DFT results

Rb2AgNbSe4 (Fddd, #70) by r²SCAN => formation energy -1.11 eV/atom
KCdZn2(BO3)2F (P-31c, #163) by r²SCAN+rVV10 => magnetic moment 0.00 μB/atom
LiH2PO4 (Pna2_1, #33) by HSE06 => computed band gap 7.62 eV
HgF (I4/mmm, #139) by BSE on r²SCAN => linear dichroism of the F K edge 1.36 Mb, depth of the F K edge's first peak under the conduction band by the Bethe-Salpeter equation -0.8 eV
Zn2HfO4 (C2/m, #12) by HSE06 => magnetic moment 0.00 μB/atom
Bi3Al5O12 (Ia-3d, #230) by r²SCAN, Reuss's bound at 300 K => Reuss bulk modulus at 300 K by r2SCAN 166.1 GPa
ThFe2Si2 (I4/mmm, #139) by r²SCAN+rVV10 => bulk modulus 117 GPa
rhombohedral Sb (R-3m, #166) by r²SCAN+rVV10 => computed band gap 0.00 eV [measured: Sb (amorphous): band gap 0.1 eV]
Ti3Ir2In3 (P-62m, #189) by Meep, on r²SCAN => wire-grid extinction ratio at 248 nm 29.1 dB, wire-grid transmittance at 248 nm 54 %
LuCuAs2 (P4/nmm, #129) by PBEsol => resistivity at 300 K 17.5 μΩ cm
Sc5Si2Te2 (Cmcm, #63) by r²SCAN => formation energy -0.89 eV/atom
Ca6MnAl(BO3)6 (P-1, #2) by r²SCAN+U => density 3.35 g/cm³, energy above competing phases 39 meV/atom